Calculated properties

| formula | space group | system | theory | vacuum work function [eV] |
|---|---|---|---|---|
| KNbTe2 | P63/mmc | (10-12) surface | r²SCAN+rVV10 | 3.46 |
| (111)-oriented orthorhombic Al$_{4}$Ga$_{7}$CuTi$_{4}$ surface | Immm, no. 71 | - | DFT-r2SCAN | 4.45 |
| Ba5Ge3O | P4/ncc | (112) surface | r²SCAN+rVV10 | 1.96 |
| Pd2RuEr6 | P-62m, no. 189 | (10-10) surface | DFT-r2SCAN | 2.94 |
| (011)-oriented triclinic Bi$_{4}$Hg$_{3}$Sb$_{2}$ surface | P$\bar{1}$, no. 2 | - | r²SCAN+rVV10 | 4.22 |
| (20$\bar{3}$)-oriented monoclinic Bi$_{4}$LiS$_{7}$ surface | C2/m, no. 12 | - | r²SCAN+rVV10 | 6.11 |
| CdSn2As2 | R-3m | (01-15) surface | r²SCAN+rVV10 | 4.24 |
| (131)-oriented orthorhombic Zn$_{3}$Y$_{2}$ surface | Cmcm, no. 63 | - | DFT-r2SCAN | 3.53 |
| (105)-oriented orthorhombic Th$_{2}$MnN$_{3}$ surface | Immm, no. 71 | - | r²SCAN+rVV10 | 2.77 |
| (211)-oriented L12 Au$_{3}$Pt surface | Pm$\bar{3}$m, no. 221 | - | DFT-r2SCAN | 5.30 |
| (131)-oriented orthorhombic Al$_{3}$NbTi$_{2}$ surface | Cmmm, no. 65 | - | DFT-r2SCAN | 4.45 |
| (110)-oriented orthorhombic Cr$_{3}$O$_{5}$ surface | Cmcm, no. 63 | - | DFT-r2SCAN | 4.86 |
| Sr2RhH6 | Fm-3m | (111) surface | DFT-r2SCAN | 1.04 |
| (310)-oriented orthorhombic Pd$_{5}$Lu$_{3}$ surface | Cmcm, no. 63 | - | r²SCAN+rVV10 | 3.73 |
| (331)-oriented cubic IrReHf$_{2}$ surface | Fm$\bar{3}$m, no. 225 | - | DFT-r2SCAN | 4.24 |
| (100)-oriented orthorhombic Ru$_{2}$ThSi$_{2}$ surface | Fddd, no. 70 | - | DFT-r2SCAN | 4.07 |
| (101)-oriented orthorhombic AlCoLa surface | Pnma, no. 62 | - | DFT-r2SCAN | 2.62 |
| (01$\bar{1}$2)-oriented trigonal TaTi$_{2}$C$_{3}$ surface | P$\bar{3}$m1, no. 164 | - | DFT-r2SCAN | 3.88 |
| (101)-oriented orthorhombic CrLaSi$_{2}$ surface | Cmcm, no. 63 | - | DFT-r2SCAN | 3.50 |
| (0001)-oriented trigonal Zr$_{8}$Ba$_{3}$N$_{12}$ surface | P$\bar{3}$m1, no. 164 | - | DFT-r2SCAN | 2.48 |
| (110)-oriented orthorhombic Ga$_{5}$Os$_{2}$Si surface | Cmm2, no. 35 | - | DFT-r2SCAN | 4.41 |
| (001)-oriented tetragonal La$_{7}$Ba$_{2}$As$_{3}$S$_{6}$ surface | I4/mmm, no. 139 | - | DFT-r2SCAN | 1.22 |
| (061)-oriented orthorhombic scandium digermanide surface | Cmcm, no. 63 | - | DFT (LDA) | 4.20 |
| La2Sc3O7 | C2/m | (010) surface | DFT-r2SCAN | 2.60 |